Σ5 (310)[001] symmetric tilt GB in CsCl-type NiAl with Ti on Ni sites, 1.29 solute atoms/nm² | PBEsol + Landauer transport (remark: the same calculation in r2SCAN missed its lab check on pure metals' clean boundaries; what a magnetic solute adds depends strongly on the functional; the functionals differ on the solute's moment; may not be converged; its magnetic state is unsure) | spin-up resistance-area product: 1.92 fΩ m² | spin-down channel area-specific resistance: 1.92 fΩ m²
the gas-phase dissociation AlFI → AlI + F | PBE0-D3(BJ)//ωB97X-D3(BJ) (remark: not checked against measurements) | bond dissociation energy (BDE) at 0 K: 4.67 eV
gas-phase reaction NbF5(thf) → NbF5 + THF, thf: tetrahydrofuran | a collision-limit estimate on r2SCAN-D4//PBE0-D3(BJ) (remark: not checked against measurements) | log10 of an upper bound on the high-pressure rate constant in s⁻¹ at 200 °C: 6.6 | log10 of an upper bound on the high-pressure rate constant in s⁻¹ at 300 °C: 8.7 | log10 of an upper bound on the high-pressure rate constant in s⁻¹ at 400 °C: 10.1
vacancy-compensated Ge-doped zinc-blende GaN (Ge on 18.8% and vacancies on 6.25% of cation sites), zero stress, one Ga36Ge9N48 special quasirandom structure (SQS) | DFT (r2SCAN) (remark: not checked against measurements) | a-axis length: 4.485 angstrom
gas-phase electron-impact dissociative ionization e + MnOCl → MnCl⁺ + O + 2e | PBE0-D3(BJ)//ωB97X-D3(BJ) (remark: not checked against measurements) | thermochemical onset at 0 K: 11.80 eV
HfO2 on the In-terminated (001) face of InAs, As atom (bonded to 4 In at 2.61 to 2.89 Å; 1.9 Å into the InAs from the interface) in a stack | HSE06 ΔSCF (remark: atoms' shifts narrowly missed their lab check; one small model of the interface) | As 3d binding energy shift relative to the average inside the InAs layer: -0.14 eV
gaseous Zn(OiPr), name: isopropoxozinc | ωB97M-V without VV10//ωB97X-D3(BJ) (remark: not checked against measurements) | static isotropic electronic polarizability α_iso: 11.5 Å^3
gas-phase negative ion formation via e⁻ + RhClBr2 → RhBr2⁻ + Cl | ωB97M-V//ωB97X-D3(BJ) (remark: not checked against measurements; a ground state's spin is unsure) | thermochemical onset at 0 K: -1.45 eV
O vacancy near the interface of HfO2/SiO2 on Si(001), in HfO2 (amorphous), distance 4.5 Å to the first SiO2–HfO2 boundary, interface 2, site with 3-fold hafnium coordination | TASK (remark: one site in one model; one charge is only metastable; the glass itself may hold the carrier; a nearby site is lower; a lower state of another sort isn't counted; not converged with the cell's size; a lower structure may be missing; the same calculation in HSE06 missed its lab check) | energy of the +2/+1 charge transition level above the valence-band maximum of silicon: 1.37 eV
amorphous InGaZnO4, O atom (bonded to 2 In and 1 Ga; to 1 In and 2 Ga without the defect; 1.87 Å from the defect) at an O vacancy (charge +2; the missing O was bonded to 3 In and 1 Ga; nearest metals In at 2.2 Å, Ga at 2.2 Å, In at 2.4 Å, In at 2.9 Å and Zn at 3.5 Å) | DFT (r2SCAN) (remark: such values missed their lab check; a learned potential made the glass) | oxygen-17 quadrupolar coupling C_Q: 4.51 MHz | electric field gradient asymmetry parameter: 0.18
one Hf atom on free-standing monolayer GaS with one S vacancy in the upper face | RPBE on r2SCAN+rVV10 geometries (remark: not checked against measurements; assumes that the spin changes freely; leaving the opening costs more) | energy barrier for passing through the monolayer from its lowest-energy site: 3.26 eV
Hf0.5Zr0.5O2 (orthorhombic) between TiN(111) contacts, N atom (bonded to 3 Ti at 2.10 to 2.15 Å and 2 Zr at 2.15 to 2.19 Å; 3.6 Å from the defect's centre; 1.3 Å outside the electrode's outer plane that the polarization points towards) at Al on Ti's site (in the electrode's outer plane that the polarization points towards) in a stack | PBEsol ΔSCF on r2SCAN geometries (remark: atoms' shifts narrowly missed their lab check; one small model of the interface; includes a wider rearrangement of the stack; atoms move off their sites; the stack's own moments are left out) | change in the same atom's N 1s binding energy on introducing the defect: -0.36 eV | N 1s binding-energy shift excluding final-state screening, vs. the same atom with no defect: -0.32 eV | ΔEB^final(N 1s), screening term only, vs. the same atom without the defect: -0.04 eV
[Ti(OH)3(H2O)3]⁺(aq), distorted octahedral structure, 2S + 1 = 1 | ωB97M-V/SMD//B3LYP-D4 with no outer waters | IAO partial charge of Ti: 1.50 e | mean net charge per inner-sphere water molecule in the intrinsic atomic orbital basis: 0.17 e | ⟨q_IAO⟩ of the OH ligands: -0.34 e | IAO partial charge of the most positively charged hydrogen atom: 0.441 e
gas-phase dissociative ionization e⁻ + SnMe2(OMe) → SnMe2 + OCH3⁺ (rearranged) + 2 e⁻ | ωB97M-V//ωB97X-D3(BJ) (remark: not checked against measurements) | thermochemical onset at 0 K: 9.37 eV
the gas-phase reaction BeEt2 → BeHEt + C2H4 | PBE0-D3(BJ) (remark: not checked against measurements) | ΔH(298 K) of reaction: 140.2 kJ mol⁻¹ | ΔS_rxn at 298 K and 1 bar: 140 J/(mol K)
gas-phase reaction SnCl3(NiPr2) → SnCl3(NHiPr) + propene | ωB97M(2)//PBE0-D3(BJ) (remark: not checked against measurements) | ΔH‡_298K for a single step: 281.2 kJ mol⁻¹
monoclinic (P21/c) HfO2 with La on 3.12% of the cation sites and F on 1.56% of the anion sites, stress-free, one quasi-random Hf31LaO63F cell | r2SCAN+rVV10 | β angle: 99.0 deg | V/N_cation: 34.64 Å^3
a-InGaZnO (In:Ga:Zn = 1:3:2), In atom (bonded to 5 O; 3.68 Å from the defect) at interstitial H (charge -1; as H on metal; nearest metals Ga at 1.6 Å, Ga at 2.5 Å, Zn at 2.8 Å, Zn at 2.9 Å and Zn at 3.4 Å) | HSE06 on r2SCAN geometries (remark: such values missed their lab check, which had only other elements; a learned potential made the glass; usually not the lowest form at this charge; includes a lasting rearrangement of the glass) | indium-115 quadrupolar coupling C_Q: -334 MHz
gaseous SeCl(NCO), name: chloro(isocyanato)selenium | ωB97X-D3(BJ) | r(Se-Cl): 2.150 angstrom | r(Se-N): 1.817 angstrom | θ_Cl-Se-N: 101 deg
gaseous ZrBr⁺, cation of: zirconium monobromide | ωB97M-V//ωB97X-D3(BJ) | ground-state spin multiplicity (2S + 1): 3
bare molybdenum(110), reaction SiH3(NiPr2) → SiH3* + NiPr2* (SiH3(NiPr2) = (diisopropylamino)silane), lateral cell area: 1.12 nm² | r2SCAN+rVV10 (remark: this method missed its lab check on barriers) | ΔE‡ (from the adsorbed state): 0.55 eV | ΔE‡ relative to the separated reactants: -2.73 eV
AlN(0001) with 3/4 ML NH2 and 1/4 ML NH3 on the top-layer Al atoms, reaction N-H* + Ru(PhEt)(Et-chd) → N-Ru(PhEt)(Et-chd·H)* (Ru(PhEt)(Et-chd) = (1-ethyl-1,4-cyclohexadiene)(ethylbenzene)ruthenium), lateral cell area: 1.00 nm² | ωB97M-V//r2SCAN+rVV10 (remark: r2SCAN+rVV10 missed its lab check on barriers; a lower path may exist; crowded by its periodic images; the polar slab has an unscreened field) | ΔE‡ (from the adsorbed state): 3.09 eV
heavily Al-doped Si3Ge (P-4m2) with 2.08% substitution on the Ge sublattice (2.5×10²⁰ cm⁻³), ordered alloy supercell, periodic charge-neutral doping, pristine r2SCAN lattice constants, SOC not included | DFT (r2SCAN) (remark: not checked against measurements) | E_VBM − EF: 0.155 eV | EC − EF: 0.680 eV
a-HfO2 with a surface OH coverage of 6.7 per nm², (1-ethyl-1,4-cyclohexadiene)(ethylbenzene)ruthenium adsorbed, lateral cell area: 1.19 nm² | ωB97M-V//r2SCAN+rVV10 (remark: not checked against measurements; crowded by its periodic images; one patch of a glass that a learned potential made) | molecular ΔE_ads (negative for binding): -1.55 eV